## clean Cu(111) + 9.1 H/nm², recoil ejection of CuH from the surface, kick along the outward normal to the group CuH as a whole with ligands that it shared with its neighbours, which has 9 Cu-Cu, 1 Cu-H and 2 H-Cu bonds to the surface and whose Cu lies 0.93 Å below the highest atom, 0.66 nm² cell at 0 K
RPBE on r2SCAN geometries results
remark: the same calculation in r2SCAN missed its lab check on differences between elements' cohesive energies
frozen-fragment dissociation energy for loss of neutral CuH: 3.57 eV

## O-dosed single-layer MoS₂, 5.7 O per nm², recoil ejection of SO2 from the surface, kick along the outward normal to the group SO2 as a whole, which has 2 S-O and 1 S-Mo bonds to the surface and whose S lies 1.18 Å below the highest atom, 1.40 nm² cell at 0 K
r2SCAN+rVV10 on r2SCAN geometries results
remark: not checked against measurements
frozen-fragment dissociation energy for loss of neutral SO₂: 5.41 eV

## rearranged form of bare monoclinic HfO2(001), then modified (added HCl: 0.9 per nm²), recoil ejection of OH from the surface, kick along the outward normal to the group OH as a whole, which has 2 O-Hf bonds to the surface and whose O lies 0.94 Å below the highest atom, 1.06 nm² cell at 0 K
HSE06 on r2SCAN geometries results
remark: not checked against measurements
frozen-fragment dissociation energy for loss of neutral OH: 6.21 eV

## Ge(111), with one Cl on each top Ge atom, recoil ejection of GeCl from the surface, kick along the outward normal to the group GeCl as a whole, which has 3 Ge-Ge bonds to the surface and whose Ge lies 2.16 Å below the highest atom, 1.25 nm² cell at 0 K
RPBE on r2SCAN geometries results
remark: the same calculation in r2SCAN missed its lab check on differences between elements' cohesive energies
frozen-fragment dissociation energy for loss of neutral GeCl: 3.50 eV

## dimerized Si₀.₅Ge₀.₅(100) (2×1) precovered with one H per dimer atom and loaded with an additional 0.8 HCl per nm², recoil ejection of H from the surface, kick along the outward normal to the H atom, which has 1 H-Ge bond to the surface and lies 0.41 Å below the highest atom, 1.22 nm² cell at 0 K
PBEsol on r2SCAN geometries results
remark: not checked against measurements
E_removal (neutral H to infinite separation, unrelaxed): 3.17 eV

## initially bare cubic TaN(100), then modified (added F: 1.3 per nm²), recoil ejection of F from the surface, kick along the outward normal to the F atom, which has 1 F-Ta bond to the surface and is outermost, 0.77 nm² cell at 0 K
PBEsol on r2SCAN geometries results
remark: not checked against measurements
E_removal (neutral F to infinite separation, unrelaxed): 6.36 eV

## Si(110), with one H on each top Si atom, then modified (added HCl: 4.8 per nm²), recoil ejection of Cl from the surface, kick along the outward normal to the Cl atom, which has 1 Cl-Si bond to the surface and is outermost, 1.25 nm² cell at 0 K
r2SCAN+rVV10 on r2SCAN geometries results
remark: the same calculation in r2SCAN missed its lab check on differences between elements' cohesive energies
E_removal (neutral Cl to infinite separation, unrelaxed): 4.58 eV

## Br-for-OH exchanged (3.4 nm⁻²) reconstructed amorphous InGaZnO₄ with OH, recoil ejection of Zn from the surface, kick along the outward normal to the Zn atom, which has 3 Zn-O and 1 Zn-Br bonds to the surface and lies 1.80 Å below the highest atom, 1.16 nm² cell at 0 K
PBEsol on r2SCAN geometries results
remark: not checked against measurements; a learned potential made the glass
E_removal (neutral Zn to infinite separation, unrelaxed): 7.16 eV